Simulation summary

According to PET-MAD-S 1.6 (machine-learned potential), the (10-10) surface of Pt2CuAl6 (space group P-3m1) (3.6 Å film) has a surface energy of 1.62 J/m2.
According to DFT (PBEsol), a TaNbN$_{2}$(11$\bar{2}$0) slab (space group No. 187) (7.4 Å slab) has a surface energy of 2.90 J/m2.
According to DFT (PBEsol), a hexagonal ZnSe(10$\bar{1}$0) slab (10.5 Å slab) (remark: doubtful: it includes the strain energy of another functional's geometry) has a surface energy of 0.36 J/m2. As measured, ZnSe (F-43m) has a surface energy of 0.6 J/m² ((110) face, fracture energy, fracture experiments).
At the DFT (PBE) level, a δ-Ni$_{2}$Al$_{3}$(10$\bar{1}$0) slab (space group No. 164) (10.5 Å slab) shows a surface energy of 2.18 J/m2.
According to DFT (PBEsol), a ZrNbP(0 0 1) slab (space group No. 62) (12.4 Å slab) has a surface energy of 2.28 J/m2.
At the DFT (PBEsol) level, a Co$_{2}$AsI(11$\bar{2}$0) slab (space group No. 187) (9.0 Å slab) shows a surface energy of 0.62 J/m2.
At the SevenNet-0 (machine-learned potential) level, the (100) surface of CoNiGe2 (space group Pmn21) (5.1 Å film) shows a surface energy of 1.29 J/m2.
According to MACE-MPA-0 (machine-learned potential), a TiNbP$_{2}$(1 0 0) slab (space group No. 44) (6.6 Å slab) has a surface energy of 2.32 J/m2.
At the DFT (PBEsol) level, an In$_{3}$Al$_{2}$P$_{2}$As$_{3}$(0 1 0) slab (space group No. 8) (6.2 Å slab) shows a surface energy of 0.74 J/m2.
At the DFT (PBE) level, a 4H hexagonal Ag(0001) slab (12.1 Å slab) shows a surface energy of 0.72 J/m2. Experiment gives Ag (Fm-3m) a mean surface energy of 1.1 J/m² (solid-vapour, at the melting point).
At the PET-MAD-S 1.6 (machine-learned potential) level, a rock-salt TaC(1 1 0) slab (7.9 Å slab) shows a surface energy of 3.62 J/m2. When TaC (phase not stated) is measured, the mean surface energy is 1.29 J/m² (1373 K).
At the DFT (PBE) level, the (11-20) surface of CdZn3O4 (space group P3m1) (6.7 Å film) shows a surface energy of 0.70 J/m2.
According to SevenNet-0 (machine-learned potential), a MgZnO$_{2}$(10$\bar{1}$0) slab (space group No. 166) (4.4 Å slab) has a surface energy of 1.67 J/m2.
At the PET-OMat-S (machine-learned potential) level, the (111) surface of vacancy-ordered double perovskite Cs2SnBr6 (space group Fm-3m) (12.5 Å film) shows a surface energy of 0.03 J/m2.
At the AM05 level, a MnNiTe$_{2}$(11$\bar{2}$0) slab (space group No. 166) (3.8 Å slab) (remark: doubtful: it includes the strain energy of another functional's geometry) shows a surface energy of 0.56 J/m2.
At the DFT (r2SCAN) level, a ZnAs(0 0 1) slab (space group No. 61) (3.8 Å slab) (remark: doubtful: it includes the strain energy of another functional's geometry) shows a surface energy of 0.56 J/m2.
According to DFT (r2SCAN), the (010) surface of HfMoAs4 (space group Cm) (5.0 Å film) (remark: doubtful: it includes the strain energy of another functional's geometry) has a surface energy of 1.57 J/m2.
According to PET-OMAD-S (machine-learned potential), the (10-10) surface of Li2MgAg4Zn (space group R-3m) (6.6 Å film) has a surface energy of 1.00 J/m2.
According to DFT (PBEsol), an Al$_{2}$SbP(11$\bar{2}$0) slab (space group No. 160) (8.2 Å slab) has a surface energy of 0.63 J/m2.
At the DFT (PBEsol) level, the (010) surface of alpha-V2O5 (space group Pmmn) (11.6 Å film) shows a surface energy of 0.70 J/m2.
According to DFT (LDA), a (100)-oriented surface of CoRuV$_2$Ge$_2$ (space group Pmn2$_1$) (7.6 Å film) (remark: doubtful: it includes the strain energy of another functional's geometry) has a surface energy of 2.18 J/m2.
According to DFT (PBEsol), the (0001) surface of ilmenite NiTiO3 (space group R-3) (9.0 Å film) has a surface energy of 1.34 J/m2.
At the LAK level, a K$_{2}$PtS$_{2}$(0 1 0) slab (space group No. 71) (13.7 Å slab) (remark: doubtful: it includes the strain energy of another functional's geometry) shows a surface energy of 0.65 J/m2.
According to DFT (PBEsol), the (11-20) surface of SrCaO2 (space group P-6m2) (6.8 Å film) has a surface energy of 1.05 J/m2.
At the DFT (PBEsol) level, the (11-20) surface of PbSnSSe (space group R3m) (8.4 Å film) shows a surface energy of 0.30 J/m2.
At the DFT (LDA) level, a wurtzite-derived ZnSiN$_{2}$(0 1 0) slab (12.5 Å slab) (remark: doubtful: it includes the strain energy of another functional's geometry) shows a surface energy of 2.57 J/m2.
According to SevenNet-l3i5 (machine-learned potential), the (100) surface of ThCr2Si2-type BaPd2As2 (space group I4/mmm) (6.7 Å film) has a surface energy of 0.51 J/m2.
At the DFT (PBEsol) level, the (100) surface of RuCuAl4 (space group I422) (8.9 Å film) shows a surface energy of 1.84 J/m2.
According to AM05, a NiRu(1 0 1) slab (space group No. 123) (12.7 Å slab) (remark: doubtful: it includes the strain energy of another functional's geometry) has a surface energy of 2.56 J/m2.
At the SevenNet-l3i5+D3(BJ) (machine-learned potential) level, a CdSiO$_{3}$(1 0 0) slab (space group No. 12) (6.7 Å slab) shows a surface energy of 0.34 J/m2.
At the DFT (PBE) level, a TaSiAs(1 0 0) slab (space group No. 129) (8.7 Å slab) (remark: doubtful: it includes the strain energy of another functional's geometry) shows a surface energy of 1.96 J/m2.
At the DFT (r2SCAN) level, the (001) surface of alpha-MgH2 (space group P42/mnm) (15.0 Å film) (remark: doubtful: it includes the strain energy of another functional's geometry) shows a surface energy of 0.82 J/m2.